DFT results

compound & symmetry & case & experiment & functional & result \\
\hline
CaIn & Pm-3m & +2% uniaxial strain along [111], other dimensions held & - & LAK & electronic density of states near the Fermi level (within about 0.2 eV) 0.435 states/eV per atom; mean Fermi velocity ⟨v$_F$⟩ 9.795 10⁵ m/s \\
SnWS$_2$Te$_2$ & P3m1, trigonal & - & - & r2SCAN+rVV10 & electronic density of states near the Fermi level (within about 0.2 eV) 0.525 states/eV per atom \\
Cu$_2$PbSnSe$_5$ & P3m1, trigonal & - & - & DFT-LDA & electronic density of states near the Fermi level (within about 0.2 eV) 0.587 states/eV per atom \\
CoAl & Pm-3m & on the lattice of IrAl & unstrained CoAl (B2, Pm-3m): Young's modulus = 294 GPa & GGA-PBEsol & electronic density of states near the Fermi level (within about 0.2 eV) 0.600 states/eV per atom; mean Fermi velocity ⟨v$_F$⟩ 2.680 10⁵ m/s; VRH shear modulus G 65.82 GPa; E$_{VRH}$ 156.1 GPa; c$_{11}$ 142.6 GPa; c$_{12}$ 53.02 GPa \\
MoHfS4 & Cmmm & - & - & GGA-PBE & electronic density of states near the Fermi level (within about 0.2 eV) 0.786 states/eV per atom \\
manganese aluminum & Pm-3m, cubic & +3% shear, axes [110] and [001] & unstrained MnAl (τ, P4/mmm): ordered moment = 1.94 μB (for Mn) & DFT-LDA & electronic density of states near the Fermi level (within about 0.2 eV) 1.052 states/eV per atom; mean Fermi velocity ⟨v$_F$⟩ 2.722 10⁵ m/s; spin polarization near the Fermi level -81.25 %; maximum site-projected spin moment 1.691 μ_B; E$_{strained}$ − E$_{unstrained}$ 4.238 meV/atom; tangential stress 3.809 GPa \\
CoPtSi4 & P4/mmm & - & - & GGA-PBE & electronic density of states near the Fermi level (within about 0.2 eV) 0.216 states/eV per atom \\
VNb2CN2 & P-6m2 & - & - & WC & electronic density of states near the Fermi level (within about 0.2 eV) 0.418 states/eV per atom \\
MnFePt$_6$ & P4/mmm, tetragonal & - & - & GGA-PBE & electronic density of states near the Fermi level (within about 0.2 eV) 0.789 states/eV per atom; spin polarization near the Fermi level 2.70 %; maximum site-projected spin moment 3.775 μ_B \\
MoSnSe$_4$ & - & freestanding sheet, constrained to the VSnSe$_4$ lattice & - & GGA-PBE & electronic density of states near the Fermi level (within about 0.2 eV) 0.659 states/eV per atom \\
FeMn3Zn4 & P4/mmm & - & - & GGA-PBE & electronic density of states near the Fermi level (within about 0.2 eV) 0.622 states/eV per atom; spin polarization near the Fermi level -34.32 %; maximum site-projected spin moment 2.825 μ_B \\
body-centered cubic potassium & - & - & - & WC & electronic density of states near the Fermi level (within about 0.2 eV) 0.760 states/eV per atom; mean Fermi velocity ⟨v$_F$⟩ 8.162 10⁵ m/s \\
ordered W0.5Mo0.5PAs & Cm & - & - & r2SCAN meta-GGA & electronic density of states near the Fermi level (within about 0.2 eV) 0.168 states/eV per atom \\
In2NP & P3m1 & -0.8% uniaxial strain along [1-100] & - & PBE+D3 & electronic density of states near the Fermi level (within about 0.2 eV) 0.126 states/eV per atom; E$_{strained}$ − E$_{unstrained}$ 0.328 meV/atom; uniaxial stress (+ tensile, − compressive) -0.644 GPa \\
α-aluminum & - & - & shear modulus = 25 GPa (fcc, 298 K), Young's modulus = 71 GPa (face-centered cubic), C11 = 108 GPa (fcc), C12 = 60.41 GPa (single crystal, 298 K) & GGA-PBEsol & electronic density of states near the Fermi level (within about 0.2 eV) 0.383 states/eV per atom; mean Fermi velocity ⟨v$_F$⟩ 14.96 10⁵ m/s; VRH shear modulus G 34.97 GPa; E$_{VRH}$ 91.92 GPa; c$_{11}$ 121.9 GPa; c$_{12}$ 62.90 GPa \\
PtCoSi2 & Pmc21 & - & - & GGA-PBE & electronic density of states near the Fermi level (within about 0.2 eV) 0.240 states/eV per atom \\
PtNiSi & F-43m, cubic & -3% biaxial strain parallel to (110) & - & GGA-PBE & electronic density of states near the Fermi level (within about 0.2 eV) 0.451 states/eV per atom; mean Fermi velocity ⟨v$_F$⟩ 6.099 10⁵ m/s \\
TaNbCN & Pmm2, orthorhombic & +1% [010] uniaxial strain & - & GGA-PBEsol & electronic density of states near the Fermi level (within about 0.2 eV) 0.538 states/eV per atom \\
GeSiP$_2$Cl$_2$ & Pmm2, orthorhombic & - & - & DFT-LDA & electronic density of states near the Fermi level (within about 0.2 eV) 0.355 states/eV per atom \\
PdNiGe$_2$ & P2$_1$/m, monoclinic & - & - & GGA-PBE & electronic density of states near the Fermi level (within about 0.2 eV) 0.369 states/eV per atom \\
IrPt$_3$Si$_4$ & Pm, monoclinic & - & - & GGA-PBE & electronic density of states near the Fermi level (within about 0.2 eV) 0.243 states/eV per atom \\
ZrN & P63/mmc & - & - & vdW-DF-C09 & electronic density of states near the Fermi level (within about 0.2 eV) 0.269 states/eV per atom \\
FeCoNi & I4mm, tetragonal & - & - & GGA-PBEsol & electronic density of states near the Fermi level (within about 0.2 eV) 1.133 states/eV per atom; mean Fermi velocity ⟨v$_F$⟩ 2.624 10⁵ m/s; spin polarization near the Fermi level -66.48 %; maximum site-projected spin moment 2.496 μ_B \\
HgAsSe$_2$ & R-3m, rhombohedral & constrained to the HgSbSe$_2$ lattice & - & WC & electronic density of states near the Fermi level (within about 0.2 eV) 0.476 states/eV per atom; mean Fermi velocity ⟨v$_F$⟩ 7.210 10⁵ m/s \\